DFT results

Within r2SCAN+rVV10, the etch step (*Si)2(*SiCl)Si• + SF6(g) → (*Si)2(*SiCl)SiF + SF5(g) (the dangling bond taking F from SF6) on Si(100)-(2×1), with one Cl on each dimer atom (1.18 nm² cell) (remark: its k-points omit Γ, so the gap may be too wide) is found to have an energy of the highest occupied state of the initial slab, referenced to vacuum of -6.07 eV, a lowest unoccupied orbital energy of the initial slab on the absolute vacuum scale of -4.94 eV and a slab HOMO energy vs. vacuum after reaction, with any gas-phase product removed of -6.27 eV. Within r2SCAN+rVV10, a full inhibitor layer of ethanol (bound by EtOH → C2H5O* + H*, opening a bond of the surface) on amorphous Si3N4 with 4.3 NH2 and 4.3 NH per nm² (1.16 nm² cell, 1.7 molecules per nm²) (remark: one more molecule would fit; one patch of a glass that a learned potential made; sensitive to the site; the slab has a lower form; this layer may not form) is found to have a slab HOMO energy vs. vacuum of -4.45 eV and a lowest unoccupied state of the slab, referenced to vacuum of -0.59 eV. Si₀.₅Ge₀.₅(100)-(2×1), with one H on each dimer atom, after adsorbing 2.4 HF per nm² (1.23 nm² cell) was studied in r2SCAN+rVV10 (remark: a rebuilt layer, which a real surface needn't reach; one random arrangement of the alloy; this method missed its lab check on level shifts), where its highest occupied state of the slab relative to the vacuum level equals -5.49 eV and its absolute conduction band edge energy of the slab (vacuum scale) equals -3.88 eV. Within r2SCAN+rVV10, the etch step *ZnF + HCl(g) → *ZnF-Cl + H (on 1 F) (HCl splitting its H-Cl bond) on fluorinated wurtzite ZnO(0001), with 5.6 bridging F per nm² (at a site with one O that starts bonded to Zn at 1.94, Zn at 2.01, Zn at 2.04 and Zn at 2.05 Å, 1.08 nm² cell) (remark: the polar slab has an unscreened field) is found to have an energy of the highest occupied state of the initial slab, referenced to vacuum of -6.82 eV, a lowest unoccupied orbital energy of the initial slab on the absolute vacuum scale of -5.23 eV and a change in the slab's outward dipole per simulation cell from the unreacted surface to the products before desorption of -0.07 e Å. The reaction O-H* + SiMe(OMe)3 → O-SiMe(OMe)2* + MeOH (first ligand exchange) on a-SiO₂ surface with an areal OH density of 4.1 × 10¹⁴ cm⁻² (1.45 nm² cell) was studied in r2SCAN+rVV10 (remark: one patch of a glass that a learned potential made), where its energy of the slab's highest occupied state with respect to vacuum after reaction and desorption of any gaseous byproduct equals -7.37 eV, its E_LUMO of the reacted slab vs. vacuum (any gas-phase product removed) equals -1.63 eV and its post-step minus pre-step surface dipole moment per cell (outward positive, any released gas excluded) equals 0.22 e Å. Within r2SCAN+rVV10, the reaction N-AlMe(OiPr)* + NH2 → N-Al(OiPr)(CH2)* + NH3 (hydrogen abstraction by a radical; following N-H* + AlMe2(OiPr) → N-AlMe(OiPr)* + CH4; the grafted Al is bonded to one N and one NH2 of the surface) on AlN(101̄0) terminated by Al–NH₂ and N–H groups (one per surface Al and N, respectively) (0.93 nm² cell) is found to have an energy of the slab's highest occupied state with respect to vacuum after reaction and desorption of any gaseous byproduct of -5.20 eV, an E_LUMO of the reacted slab vs. vacuum (any gas-phase product removed) of -2.50 eV and a post-step minus pre-step surface dipole moment per cell (outward positive, any released gas excluded) of 0.02 e Å. Within r2SCAN+rVV10, a full inhibitor layer of (dimethylamino)trimethylsilane (bound by SiMe3(NMe2) + H* → SiC3H9* + C2H7N) on amorphous Al₂O₃ film surface with an areal OH density of 7.2/nm² (1.11 nm² cell, 2.7 molecules per nm²) (remark: one patch of a glass that a learned potential made; the slab has a lower form) is found to have a slab HOMO energy vs. vacuum of -6.45 eV and a lowest unoccupied state of the slab, referenced to vacuum of -2.37 eV. Within r2SCAN+rVV10, the reaction NH2* + aniline → NHPh* + NH3 (surface group's replacement) on amorphous Si2N2O with 1.7 NH2, 3.4 OH and 3.4 NH per nm² (1.18 nm² cell) (remark: its edge-sharing tetrahedra may be unusually reactive; one patch of a glass that a learned potential made) is found to have an energy of the slab's highest occupied state with respect to vacuum after reaction and desorption of any gaseous byproduct of -5.51 eV, an E_LUMO of the reacted slab vs. vacuum (any gas-phase product removed) of -1.31 eV and a post-step minus pre-step surface dipole moment per cell (outward positive, any released gas excluded) of 0.04 e Å. Within r2SCAN+rVV10, hydroxylated monoclinic HfO₂ (001) slab, 7.6 bridging OH per nm², 7.6 OH per nm² replaced by F (1.05 nm² cell) is found to have a highest occupied state of the slab relative to the vacuum level of -7.96 eV and an absolute conduction band edge energy of the slab (vacuum scale) of -3.12 eV. Within r2SCAN+rVV10, the reaction P2(g) → P2* (adsorption of a growth species) on clean GaP(001)-2×4 with mixed dimers (2.36 nm² cell) (remark: a bond of the slab itself opens; its k-points omit Γ, so the gap may be too wide) is found to have a highest occupied level of the slab (before adsorption, relative to vacuum) of -4.90 eV, a lowest unoccupied level of the slab (before adsorption, relative to vacuum) of -3.42 eV, a highest occupied level of the slab (with the molecule adsorbed, relative to vacuum) of -5.03 eV and a lowest unoccupied level of the slab (with the molecule adsorbed, relative to vacuum) of -3.62 eV. The etch step *Ti + *OH + HBr(g) → *Ti-Br + H2O(g) (HBr turning OH into H2O; once the site has reacted with 1 HBr) on bare anatase TiO₂(101) slab (1.16 nm² cell) was studied in r2SCAN+rVV10, where its slab HOMO energy vs. vacuum after reaction, with any gas-phase product removed equals -7.30 eV, its slab LUMO energy vs. vacuum after reaction, with any gas-phase product removed equals -5.44 eV and its post-reaction outward dipole of the simulation cell minus that of the pre-reaction surface (any gas-phase product excluded) equals -0.09 e Å. The etch step *NH + HBr(g) → Br (held as an anion, near the surface but with no covalent bond to it) + *NH-H (HBr splitting its H-Br bond) on (101̄0) surface of GaN with one OH bonded to each outermost gallium atom and one H to each outermost nitrogen atom (0.99 nm² cell) was studied in r2SCAN+rVV10, where its energy of the highest occupied state of the initial slab, referenced to vacuum equals -6.52 eV and its lowest unoccupied orbital energy of the initial slab on the absolute vacuum scale equals -3.64 eV. Within r2SCAN+rVV10, H/Ge(100), coverage 6.3 H nm⁻², adsorbed on the clean p(2×2) buckled-dimer reconstruction (1.28 nm² cell) (remark: this method missed its lab check on level shifts) is found to have a highest occupied state of the slab relative to the vacuum level of -4.92 eV and an absolute conduction band edge energy of the slab (vacuum scale) of -3.54 eV. Within r2SCAN+rVV10, a neutral P atom on C's site in 4H-SiC(0001̄) covered by adsorbed hydrogen (0.98 nm² cell) (remark: its k-points omit Γ, so the gap may be too wide) is found to have a highest occupied level of the slab (with P in the top atomic layer, relative to vacuum) of -3.17 eV, a lowest unoccupied level of the slab (with P in the top atomic layer, relative to vacuum) of -1.87 eV, a highest occupied level of the slab (with P in the top atomic layer, without that site's H, relative to vacuum) of -4.48 eV and a lowest unoccupied level of the slab (with P in the top atomic layer, without that site's H, relative to vacuum) of -1.37 eV. A full inhibitor layer of butanethiol (bound by BuSH + OH* → C4H9S* + H2O) on amorphous Ta₂O₅ film surface with an areal OH density of 4.7/nm² (1.27 nm² cell, 3.1 molecules per nm²) was studied in r2SCAN+rVV10 (remark: one patch of a glass that a learned potential made; the full layer is unfavourable at 200 °C and 100 Pa; the slab has a lower form), where its slab HOMO energy vs. vacuum equals -5.35 eV and its lowest unoccupied state of the slab, referenced to vacuum equals -3.27 eV.